monolayer AgAlP₂S₆ in the CuInP₂S₆ structure, relaxed from a polar start, dipole up by r2SCAN (remark: not checked against measurements; it has no polar well) -> a 6.041 Å, height difference h between the uppermost and lowermost atomic planes 3.24 Å, ΔV (vacuum above minus vacuum below) 0.001 V
a bilayer of HfSSe (S-Hf-Se from the bottom) on GaSe sliding from AbbA BaC to AbbA CbA stacking, sites lettered from the bottom, anions in capitals, strained to a common lattice by optB86b-vdW (remark: not checked against measurements) -> a 3.720 Å, change in electrostatic potential difference across the slab (vacuum above minus vacuum below) 22.7 mV, 2D switchable OOP polarization (half the absolute change in dipole moment per area) 0.101 pC/m
bilayer CdI₂ in antiparallel alignment as it slides from the AbC AcB to the AbC BaC configuration, bottom-up stacking notation, uppercase anions by r²SCAN+rVV10 -> lattice constant set equal to that of the freestanding monolayer 4.238 Å
bilayer of α-In₂Se₃-type In₂S₃, upper layer fourfold side up and lower layer fourfold side down, sliding from AbBcA BaCcB to AbBcA CbAaC stacking, P = 4 GPa along the layer normal, ABC notation starting at the bottom, uppercase for anion sites by r²SCAN+rVV10 (remark: not checked against measurements; a layer's own planes slip at some shifts, so it may keep its form only by symmetry) -> lattice constant set equal to that of the freestanding monolayer 3.868 Å, change in electrostatic potential difference across the slab (vacuum above minus vacuum below) -11.7 mV, 2D switchable OOP polarization (half the absolute change in dipole moment per area) 0.052 pC/m
a bilayer of PtSSe (Se-Pt-S from the bottom) on SnS2 sliding from AbC AbC to AbC BcA stacking, sites lettered from the bottom, anions in capitals, strained to a common lattice by optB86b-vdW (remark: not checked against measurements) -> a 3.646 Å, change in electrostatic potential difference across the slab (vacuum above minus vacuum below) 81.2 mV, 2D switchable OOP polarization (half the absolute change in dipole moment per area) 0.359 pC/m
antiparallel bilayer of Bi2Te3 sliding from AbCaB CbAcB to AbCaB AcBaC stacking, bottom-up stacking notation, uppercase anions by LDA (remark: not checked against measurements) -> lattice constant set equal to that of the freestanding monolayer 4.310 Å, change in electrostatic potential difference across the slab (vacuum above minus vacuum below) -141.0 mV, 2D switchable OOP polarization (half the absolute change in dipole moment per area) 0.624 pC/m, barrier height along the sliding path 43.90 meV per unit cell, sliding barrier per area ΔE/A 2.729 meV Å⁻², max. interlayer shear stress 568 MPa
WSe₂ (6L, AbA-BcB-AbA-BcB-CaC-AbA), bottom-up stacking notation, uppercase anions by r²SCAN+rVV10 -> lattice constant set equal to that of the freestanding monolayer 3.303 Å, electrostatic potential jump from the vacuum below to the vacuum above -145.3 mV, out-of-plane 2D polarisation (positive upwards) -1.287 pC/m
bilayer of ZrSSe (S-Zr-Se from the bottom) on ZrSSe (Se-Zr-S from the bottom) sliding from AcB CbA to AcB AcB stacking, bottom-up stacking notation, uppercase anions by r²SCAN+rVV10 (remark: not checked against measurements) -> lattice constant set equal to that of the freestanding monolayer 3.733 Å, magnitude of the electrostatic potential step across a lone ZrSSe layer on this lattice 0.072 V, interlayer binding energy (in AcB AcB stacking) 16.78 meV/Å², sliding barrier (out of AcB AcB stacking) 25.17 meV per unit cell, sliding barrier per area (out of AcB AcB stacking) 2.086 meV/Å², sliding barrier (out of AcB CbA stacking) 4.27 meV per unit cell
bilayer of GaSe-type In2SSe (S-In-In-Se from the bottom) on GaSe-type In2SSe (Se-In-In-S from the bottom) sliding from AbbA BaaB to AbbA CbbC stacking, bottom-up stacking notation, uppercase anions by optB86b-vdW (remark: not checked against measurements) -> lattice constant set equal to that of the freestanding monolayer 3.945 Å
bilayer of WSiGeN4 (N-Ge-N-W-N-Si-N from the bottom) on MoSi2N4 sliding from AbBcBbA BcCaCcB to AbBcBbA CaAbAaC stacking, bottom-up stacking notation, uppercase anions, strained into a commensurate 1×1 cell by LDA (remark: not checked against measurements) -> a 2.905 Å, change in electrostatic potential difference across the slab (vacuum above minus vacuum below) -233.3 mV, 2D switchable OOP polarization (half the absolute change in dipole moment per area) 1.033 pC/m, sliding barrier (out of AbBcBbA BcCaCcB stacking) 13.64 meV per unit cell, sliding barrier per area (out of AbBcBbA BcCaCcB stacking) 1.867 meV/Å², sliding barrier (out of AbBcBbA CaAbAaC stacking) 8.20 meV per unit cell
bilayer of GaSe-type GaInS2 (S-Ga-In-S from the bottom) on GaSe-type GaInS2 (S-In-Ga-S from the bottom) sliding from AbbA BccB to AbbA CaaC stacking, bottom-up stacking notation, uppercase anions by rev-vdW-DF2 (remark: not checked against measurements) -> lattice constant set equal to that of the freestanding monolayer 3.734 Å, change in electrostatic potential difference across the slab (vacuum above minus vacuum below) 13.1 mV, 2D switchable OOP polarization (half the absolute change in dipole moment per area) 0.058 pC/m, max. interlayer shear stress 330 MPa, single-layer 2D elastic constant C11 68.9 N/m, single-layer 2D elastic constant C12 17.7 N/m
bilayer of PtSSe (Se-Pt-S from the bottom) on H-MoTe2 sliding from AbA BcA to AbA CaB stacking, bottom-up stacking notation, uppercase anions, strained into a commensurate 1×1 cell by r²SCAN+rVV10 (remark: not checked against measurements) -> a 3.571 Å, biaxial strain of the H-MoTe2 layer 0.99 %, biaxial strain in the PtSSe layer (Se-Pt-S from the bottom) -0.98 %, magnitude of the electrostatic potential step across a lone PtSSe layer on this lattice 0.736 V, change in electrostatic potential difference across the slab (vacuum above minus vacuum below) 134.8 mV, 2D switchable OOP polarization (half the absolute change in dipole moment per area) 0.597 pC/m
antiparallel bilayer of CdI2-type ZnBr2 on SnS2 sliding from AbC AcB to AbC BaC stacking, bottom-up stacking notation, uppercase anions, strained into a commensurate 1×1 cell by LDA (remark: not checked against measurements) -> a 3.633 Å, change in electrostatic potential difference across the slab (vacuum above minus vacuum below) -29.0 mV, 2D switchable OOP polarization (half the absolute change in dipole moment per area) 0.129 pC/m, activation energy for interlayer sliding from AbC AcB stacking 14.59 meV per unit cell, sliding barrier per area out of AbC AcB stacking 1.276 meV Å⁻², activation energy for interlayer sliding from AbC BaC stacking 12.69 meV per unit cell
antiparallel heterobilayer of MgBr₂ on SnSe₂ undergoing interlayer sliding from AbC AcB to AbC BaC, bottom-up stacking notation, uppercase anions, strained into a commensurate 1×1 cell by r²SCAN+rVV10 (remark: not checked against measurements) -> a 3.817 Å, isotropic in-plane strain imposed on the SnSe₂ layer 0.05 %, isotropic in-plane strain imposed on the MgBr₂ layer -0.08 %, change in electrostatic potential difference across the slab (vacuum above minus vacuum below) -3.0 mV, 2D switchable OOP polarization (half the absolute change in dipole moment per area) 0.013 pC/m, interlayer binding energy in AbC AcB stacking 12.67 meV Å⁻²
a parallel bilayer of H-WTe2 on HfS2 sliding from AbC AbA to AbC BcB stacking, sites lettered from the bottom, anions in capitals, strained to a common lattice by LDA (remark: not checked against measurements) -> a 3.516 Å
HfSe₂-supported SnSSe layer (S-Sn-Se bottom to top) under the AbC AbC → AbC BcA sliding transition, bottom-up stacking notation, uppercase anions, strained into a commensurate 1×1 cell by r²SCAN+rVV10 (remark: not checked against measurements) -> a 3.742 Å, isotropic in-plane strain imposed on the HfSe₂ layer -0.16 %, biaxial strain in the SnSSe layer (S-Sn-Se from the bottom) 0.16 %, magnitude of the electrostatic potential step across a lone SnSSe layer on this lattice 0.302 V, change in electrostatic potential difference across the slab (vacuum above minus vacuum below) -17.2 mV, 2D switchable OOP polarization (half the absolute change in dipole moment per area) 0.076 pC/m
a bilayer of GaSe-type GaInS2 (S-Ga-In-S from the bottom) on GaSe sliding from AbbA BaaB to AbbA CbbC stacking, sites lettered from the bottom, anions in capitals, strained to a common lattice by optB86b-vdW (remark: not checked against measurements) -> a 3.749 Å, change in electrostatic potential difference across the slab (vacuum above minus vacuum below) 4.1 mV, 2D switchable OOP polarization (half the absolute change in dipole moment per area) 0.018 pC/m
α-In₂Se₃-type monolayer of Ga₂SeTe₂ (Te-Ga-Se-Ga-Te from the bottom), polar start, lower cation fourfold and upper cation sixfold coordinated, relaxed by r²SCAN+rVV10 (remark: the polar form has no barrier to reversal; another form is lower than the polar one) -> a 4.029 Å
bilayer of GaSe-type GaInS2 (S-In-Ga-S from the bottom) on HfSe2 sliding from AbC AbbA to AbC BccB stacking, bottom-up stacking notation, uppercase anions, strained into a commensurate 1×1 cell by LDA (remark: not checked against measurements) -> a 3.667 Å, change in electrostatic potential difference across the slab (vacuum above minus vacuum below) -54.1 mV, 2D switchable OOP polarization (half the absolute change in dipole moment per area) 0.240 pC/m, sliding energy barrier per cell from AbC AbbA stacking 26.56 meV per unit cell, area-normalized sliding barrier for sliding away from AbC AbbA stacking 2.281 meV Å⁻², sliding energy barrier per cell from AbC BccB stacking 5.73 meV per unit cell
Te/Te-interfaced GaSe-type In₂SeTe bilayer, atomic planes Se-In-In-Te-Te-In-In-Se from the bottom, sliding AbbA BccB to AbbA CaaC, bottom-up stacking notation, uppercase anions by rev-vdW-DF2 (remark: not checked against measurements) -> lattice constant set equal to that of the freestanding monolayer 4.183 Å, change in electrostatic potential difference across the slab (vacuum above minus vacuum below) 75.5 mV, 2D switchable OOP polarization (half the absolute change in dipole moment per area) 0.334 pC/m, single-layer 2D elastic constant C11 46.5 N/m, single-layer 2D elastic constant C12 11.9 N/m
GaSe-type InS in a parallel bilayer, interlayer slip from the AbbA BccB to the AbbA CaaC stacking, bottom-up stacking notation, uppercase anions by r²SCAN+rVV10 -> lattice constant set equal to that of the freestanding monolayer 3.856 Å
α-In₂Se₃-type monolayer of Ga₂SSe₂ (S-Ga-Se-Ga-Se from the bottom), polar start, lower cation fourfold and upper cation sixfold coordinated, relaxed by PBEsol (remark: not checked against measurements) -> a 3.702 Å, height difference h between the uppermost and lowermost atomic planes 6.20 Å, out-of-plane offset of the central anion from the metals' mean height, positive upward 0.370 Å, out-of-plane 2D polarisation (positive upwards) -9.06 pC/m, ΔV (vacuum above minus vacuum below) -1.023 V
monolayer CuSbP₂S₆ in the CuInP₂S₆ structure, relaxed from a polar start, dipole up by LDA (remark: not checked against measurements; another form is lower than the polar one) -> a 6.087 Å, height difference h between the uppermost and lowermost atomic planes 3.37 Å, out-of-plane 2D polarisation (positive upwards) 2.52 pC/m, ΔV (vacuum above minus vacuum below) 0.285 V
HfS₂-supported PtSSe layer (Se-Pt-S bottom to top) under the AbC AbC → AbC BcA sliding transition, bottom-up stacking notation, uppercase anions, strained into a commensurate 1×1 cell by optB86b-vdW (remark: not checked against measurements) -> a 3.619 Å, change in electrostatic potential difference across the slab (vacuum above minus vacuum below) 40.1 mV, 2D switchable OOP polarization (half the absolute change in dipole moment per area) 0.177 pC/m
an antiparallel bilayer of H-WTe2 on SnS2 sliding from AbC AcA to AbC BaB stacking, sites lettered from the bottom, anions in capitals, strained to a common lattice by r²SCAN+rVV10 (remark: not checked against measurements) -> a 3.594 Å, isotropic in-plane strain imposed on the SnS₂ layer -1.66 %, biaxial strain of the H-WTe2 layer 1.52 %
a 6-layer stack of BN in Ab Bc Ca Bc Ca Ab stacking, sites lettered from the bottom, anions in capitals by optB86b-vdW (remark: not checked against measurements) -> lattice constant set equal to that of the freestanding monolayer 2.510 Å, electrostatic potential jump from the vacuum below to the vacuum above 430.6 mV, out-of-plane 2D polarisation (positive upwards) 3.813 pC/m
bilayer of GaSe-type GaInTe2 (Te-Ga-In-Te from the bottom) sliding from AbbA BaaB to AbbA CbbC stacking, bottom-up stacking notation, uppercase anions by rev-vdW-DF2 (remark: not checked against measurements) -> lattice constant set equal to that of the freestanding monolayer 4.205 Å, change in electrostatic potential difference across the slab (vacuum above minus vacuum below) -21.7 mV, 2D switchable OOP polarization (half the absolute change in dipole moment per area) 0.096 pC/m
a bilayer of GaSe-type GaInS2 (S-In-Ga-S from the bottom) on ZrS2 sliding from AbC AccA to AbC BaaB stacking, sites lettered from the bottom, anions in capitals, strained to a common lattice by r²SCAN+rVV10 (remark: not checked against measurements) -> a 3.693 Å, isotropic in-plane strain imposed on the ZrS₂ layer 0.45 %, biaxial strain of the GaSe-type GaInS2 (S-In-Ga-S from the bottom) layer -0.44 %, magnitude of the electrostatic potential step across a lone GaSe-type GaInS2 layer on this lattice 0.424 V, change in electrostatic potential difference across the slab (vacuum above minus vacuum below) -23.0 mV, 2D switchable OOP polarization (half the absolute change in dipole moment per area) 0.102 pC/m